DFT results

CaPtH4 (space group Immm); OFR2; volume 10.5 Å³/atom
Hg4SSeTe2 (space group P-42m); PET-OMAD-S (machine-learned potential); volume 30.7 Å³/atom
CaHgCl2 (calcium mercury chloride) (space group R-3m); DFT-LDA (remark: doubtful: it relaxed to a cell whose proportions differ from the given one's by over 8%); volume 28.3 Å³/atom
Au3CuAg2 (space group C2/m); EAM (force field); volume 16.1 Å³/atom
Sr2SeTe (space group P4/nmm); TM; volume 38.8 Å³/atom
ScAgCuIn (space group F-43m), -2% biaxial strain in the (001) plane; PET-OMat-S (machine-learned potential); volume 18.0 Å³/atom
CdHgZn2Te4 (space group P-42m); SG4; volume 31.0 Å³/atom
ZrNb2TaS8 (zirconium niobium tantalum sulfide) (space group P3m1); r2SCAN+D3(BJ); volume 20.3 Å³/atom
Ba2La4SO7 (space group R3m), +3% biaxial strain in the (0001) plane; PET-OMAD-S+D3(BJ) (machine-learned potential); volume 20.9 Å³/atom
Sc2MnAgC (scandium manganese silver carbide) (space group P4/mmm), +0.5% uniaxial strain along [001]; HSE06 hybrid DFT; volume 16.7 Å³/atom
Mg-Y-Cu-Ni compound Mg3Y6Cu2Ni (space group Cmmm); vdW-DF3-opt1; volume 23.2 Å³/atom
CdSnPAs (space group I212121), -1% biaxial strain in the (100) plane; HISS; volume 26.1 Å³/atom
Bi2STeF2 (space group P3m1); HSE06+D3; volume 24.1 Å³/atom
half-Heusler MgNiSb; GGA-PBEsol; volume 18.1 Å³/atom
Sn3TeSeI2 (space group Cm); HSE06 hybrid DFT; volume 38.0 Å³/atom
Sn3Ge8Pb (space group P3m1); MACE-MPA-0 (machine-learned potential); volume 27.6 Å³/atom